First-principles data

| compound | case | method | remark | result |
|---|---|---|---|---|
| reaction of Ga(CH₃)₃ with CH₃SH to form Ga(CH₃S)(CH₃)₂ and CH₄ in the gas phase | - | r²SCAN-D4//ωB97X-D3(BJ) | the same calculation in ωB97M-V missed its lab check on activation energies | activation enthalpy at 298 K (from separated reactants, singlet path) 16.4 kJ/mol |
| gas-phase silylation reaction Ti(CH₃)Cl₃ + SiHCl₃ → Ti(SiCl₃)Cl₃ + CH₄ | - | CCSD(T)//ωB97X-D3(BJ) | not checked against measurements; its basis overbinds saddles with such heavy atoms, so the barrier is probably too low | activation enthalpy at 298 K (from separated reactants, singlet path) 117.9 kJ/mol |
| the gas-phase protolysis MgCp2 + HCl → MgCpCl + CpH | - | r²SCAN-D4//ωB97X-D3(BJ) | the same calculation in ωB97M-V missed its lab check on activation energies; a lower saddle may exist | activation enthalpy at 298 K (from separated reactants, singlet path) 10.3 kJ/mol |
| reaction of Rh(CH₂CHCH₂)₃ with HBr to form Rh(CH₂CHCH₂)₂Br and CH₃CHCH₂ in the gas phase | - | PW6B95-D3(BJ)//ωB97X-D3(BJ) | the same calculation in ωB97M-V missed its lab check on activation energies | activation enthalpy at 298 K (from separated reactants, singlet path) 20.5 kJ/mol |
| gas-phase protolysis Pt(CH3)3Cp + CH3CH2OH → Pt(CH3CH2O)(CH3)2Cp + CH4 | - | PBE0-D3(BJ)//ωB97X-D3(BJ) | the same calculation in ωB97M-V missed its lab check on activation energies | activation enthalpy at 298 K (from separated reactants, singlet path) 166.4 kJ/mol |
| gas-phase insertion Pt(MeCp)(CH3)3 + GeH2 → Pt(GeH2CH3)(MeCp)(CH3)2 | - | PBE0-D3(BJ)//ωB97X-D3(BJ) | the same calculation in ωB97M-V missed its lab check on activation energies; part of the path wasn't followed, so the barrier may be higher | activation enthalpy at 298 K (from separated reactants, singlet path) -35.1 kJ/mol |
| gas-phase protolysis WH2Cp2 + CH3C(O)OH → WH(CH3C(O)O)Cp2 + H2 | - | r²SCAN-D4//ωB97X-D3(BJ) | the same calculation in ωB97M-V missed its lab check on activation energies | activation enthalpy at 298 K (from separated reactants, singlet path) 146.3 kJ/mol |
| reaction of NbF₅ with HBr to form NbBrF₄ and HF in the gas phase | - | ωB97M-V//ωB97X-D3(BJ) | this method missed its lab check on activation energies; the saddle lies below the separated products | activation enthalpy at 298 K (from separated reactants, singlet path) 28.8 kJ/mol |
| reaction of WO(OH)₃F with H₂O to form WO(OH)₄ and HF in the gas phase | - | PW6B95-D3(BJ)//ωB97X-D3(BJ) | the same calculation in ωB97M-V missed its lab check on activation energies; the saddle lies below the separated products | activation enthalpy at 298 K (from separated reactants, singlet path) 12.4 kJ/mol |
| reaction of Al(CH₃)₂Cl with HBr to form Al(CH₃)₂Br and HCl in the gas phase | - | r²SCAN-D4//ωB97X-D3(BJ) | the same calculation in ωB97M-V missed its lab check on activation energies; the saddle lies below the separated products | activation enthalpy at 298 K (from separated reactants, singlet path) -31.2 kJ/mol |
| gas-phase oxidative addition IrCp + H2O → IrHCp(OH) | - | ωB97M-V//ωB97X-D3(BJ) | this method missed its lab check on activation energies; strong spin-orbit coupling is left out | activation enthalpy at 298 K (from separated reactants, triplet path) -30.6 kJ/mol |
| reaction of Ta(CH₃)₃ClF with HF to form Ta(CH₃)₃F₂ and HCl in the gas phase | - | PW6B95-D3(BJ)//ωB97X-D3(BJ) | the same calculation in ωB97M-V missed its lab check on activation energies | activation enthalpy at 298 K (from separated reactants, singlet path) 20.1 kJ/mol |
| the gas-phase abstraction Sb(N(CH3)2)3 + O → Sb(CH3NCH2)(N(CH3)2)2 + OH | - | ωB97M-V//ωB97X-D3(BJ) | this method missed its lab check on activation energies; the saddle lies below the separated products | activation enthalpy at 298 K (from separated reactants, triplet path) -115.4 kJ/mol |
| the gas-phase protolysis AlH2(C2H5) + H2 → AlH3 + C2H6 | - | r²SCAN-D4//ωB97X-D3(BJ) | the same calculation in ωB97M-V missed its lab check on activation energies | activation enthalpy at 298 K (from separated reactants, singlet path) 79.5 kJ/mol |
| gas-phase ligand exchange TiCpCl3 + AlCl3 → TiCl4 + AlCpCl2 | - | PW6B95-D3(BJ)//ωB97X-D3(BJ) | not checked against measurements | activation enthalpy at 298 K (from separated reactants, singlet path) 80.3 kJ/mol |
| the gas-phase protolysis Si(CH3)2(OCH3)2 + CH3OH → Si(CH3)(OCH3)3 + CH4 | - | r²SCAN-D4//ωB97X-D3(BJ) | the same calculation in ωB97M-V missed its lab check on activation energies | activation enthalpy at 298 K (from separated reactants, singlet path) 148.2 kJ/mol |
| gas-phase abstraction Ru(dmbd)(CO)3 + O → Ru(CH3C(CH2)C(CH2)CH2)(CO)3 + OH | dmbd: 2,3-dimethylbutadiene | PW6B95-D3(BJ)//ωB97X-D3(BJ) | the same calculation in ωB97M-V missed its lab check on activation energies; the saddle lies below the separated products | activation enthalpy at 298 K (from separated reactants, triplet path) -82.6 kJ/mol |
| gas-phase protolysis Pt(MeCp)(CH3)F2 + HF → Pt(MeCp)F3 + CH4 | - | PBE0-D3(BJ)//ωB97X-D3(BJ) | the same calculation in ωB97M-V missed its lab check on activation energies | activation enthalpy at 298 K (from separated reactants, singlet path) 148.4 kJ/mol |
| the gas-phase reaction IrCl3 + H2 → IrHCl2 + HCl | - | CCSD(T)//ωB97M-V | not checked against measurements; the program warned about an electronic state; oxidative addition wasn't searched | activation enthalpy at 298 K (one step, from separated reactants) 37.5 kJ/mol |
| gas-phase protolysis Ni(CH2CHCH2)Cp + (CH3)3CNH2 → Ni((CH3)3CNH)Cp + CH3CHCH2 | - | PBE0-D3(BJ)//ωB97X-D3(BJ) | the same calculation in ωB97M-V missed its lab check on activation energies | activation enthalpy at 298 K (from separated reactants, singlet path) 65.9 kJ/mol |
| gas-phase abstraction by atomic O from Co(tmeda)Cl₂, giving Co(CH₃N(CH₂)CH₂CH₂N(CH₃)CH₃)Cl₂ and OH | tmeda: tetramethylethylenediamine | PBE0-D3(BJ)//ωB97X-D3(BJ) | the same calculation in ωB97M-V missed its lab check on activation energies; the saddle lies below the separated products; a far lower saddle may exist | activation enthalpy at 298 K (from separated reactants, quartet path) -80.4 kJ/mol |
| reaction of Sn(CH₃)₃Cl with HCl to form Sn(CH₃)₂Cl₂ and CH₄ in the gas phase | - | CCSD(T)//ωB97X-D3(BJ) | the same calculation in ωB97M-V missed its lab check on activation energies; its basis overbinds saddles with such heavy atoms, so the barrier is probably too low | activation enthalpy at 298 K (from separated reactants, singlet path) 88.2 kJ/mol |
| reaction of Ta(CH₃O)₂Cl₃ with CH₃OH to form Ta(CH₃O)₃Cl₂ and HCl in the gas phase | - | PW6B95-D3(BJ)//ωB97X-D3(BJ) | the same calculation in ωB97M-V missed its lab check on activation energies | activation enthalpy at 298 K (from separated reactants, singlet path) -2.4 kJ/mol |
| reaction of W(OH)₃F₃ with H₂O to form W(OH)₄F₂ and HF in the gas phase | - | r²SCAN-D4//ωB97X-D3(BJ) | the same calculation in ωB97M-V missed its lab check on activation energies | activation enthalpy at 298 K (from separated reactants, singlet path) 48.8 kJ/mol |